First-principles data

1. Ba8Pt8MoTe7O48(11-20) surface [P312]: r2SCAN meta-GGA E_surf 1.62 J m⁻²
2. Si3As4(111) surface [P-43m]: r2SCAN+rVV10 (remark: may be polar) E_surf 0.96 J m⁻²
3. ErAl2(331) surface [Fd-3m]: r2SCAN meta-GGA E_surf 1.49 J m⁻²
4. LaPt4Zn6(10-10) surface [P-6m2]: r2SCAN meta-GGA E_surf 1.21 J m⁻²
5. CaFe2I8(310) surface [C2/m]: r2SCAN meta-GGA E_surf 0.04 J m⁻²
6. Nb6RhPd [Pm-3], (111) surface: r2SCAN meta-GGA E_surf 2.55 J m⁻²
7. Sr2BeP2(011) surface [Cmc21]: r2SCAN meta-GGA E_surf 0.82 J m⁻²
8. SrZnO2(10-10) surface [P3121]: r2SCAN meta-GGA E_surf 1.13 J m⁻²
9. CaZnSn(10-12) surface [P63/mmc]: r2SCAN meta-GGA E_surf 0.74 J m⁻²
10. Sr5LaO6(131) surface [C2/m]: r2SCAN meta-GGA E_surf 0.47 J m⁻²
11. YAg2 [I4/mmm], (110) surface: r2SCAN meta-GGA E_surf 1.04 J m⁻²
12. Ba7In3O2(110) surface [Cmmm]: r2SCAN meta-GGA E_surf 0.49 J m⁻²
13. CuMg2InSe4(110) surface [I-42m]: r2SCAN meta-GGA E_surf 0.47 J m⁻²
14. BaTi2As2O(113) surface [P4/mmm]: DFT-LDA E_surf 1.06 J m⁻²
15. Nb6RuZn(312) surface [Pm-3]: r2SCAN meta-GGA E_surf 2.60 J m⁻²
16. Ti2IrZn(110) surface [Fm-3m]: r2SCAN meta-GGA E_surf 1.57 J m⁻²